1. Rb3ScNb2O8 (P-3m1, #164): HSE06 hybrid DFT theoretical band gap 5.60 eV
2. CuIrS3 (P3m1): HSE06 hybrid DFT theoretical band gap 0.96 eV
3. Na2Ir3CuB4 (C2, #5): DFT (PBE) density 8.57 g/cm³, energy above competing phases 8 meV/atom, cohesive energy 5.47 eV/atom, states at Fermi level 0.15 per eV per atom
4. Ca(OH)2 (Pca21, #29): r2SCAN+rVV10 density 2.64 g/cm³, cohesive energy 4.54 eV/atom [measured: Ca(OH)2 (P-3m1): cohesive energy 2097.9 kJ/mol (298.15 K, enthalpy of atomisation at 298 K); Ca(OH)2 (portlandite, P-3m1): density 2.23 g/cm³ (given as specific gravity)]
5. alpha-CsCl (Pm-3m, #221): r2SCAN+rVV10 density 4.10 g/cm³, energy above competing phases -361 meV/atom, cohesive energy 3.39 eV/atom [measured: density 3.988 g/cm³ (CsCl type), cohesive energy 3.35 eV per atom (from formation heats)]
6. MgCo2NiC (P4/mmm, #123), compare: mixture: DFT (PBEsol) volume in PBEsol 10.44 Å³ per atom, formation energy in PBEsol -0.136 eV per atom, largest moment on an atom in PBEsol 0.00 μB
7. palladinite (PdO): r2SCAN meta-GGA density 8.13 g/cm³, energy above competing phases -128 meV/atom, cohesive energy 4.06 eV/atom, states at Fermi level 0.19 per eV per atom [measured: density 8.3 g/cm³, cohesive energy 741 kJ/mol (heats of formation)]
8. Ca5SnBr6 (C2/m, #12), gap: HSE06, wavelength: 589, thickness: 500: an independent-particle absorption spectrum (r2SCAN+rVV10, shifted to HSE06's gap) theoretical height of the onset of absorption above the band gap 0.04 eV, spread of the onset of absorption between polarisations 0.25 eV, absorption coefficient at 589 nm 4.46 per μm, limiting solar efficiency of a film 500 nm thick 24.4 %, refractive index at 589 nm 2.62, birefringence at 589 nm 0.081